DFT results

interstitial hydrogen in amorphous InGaZnO₄ quenched at 3 K/ps (168-atom sample no. 4, Fermi level at the conduction band minimum, against ½H2) was studied in HSE06 (relaxed in HSE06) (remark: a learned potential made the glass; not checked against measurements), where its lowest defect formation energy over all sites, charge state +1 equals -0.89 eV, its E_form at the most stable site (q = -1, hydride only for q = -1) equals 0.90 eV and its formation energy of a hydroxyl with two nearby trapped electrons at the most stable site in charge state -1 equals 0.53 eV.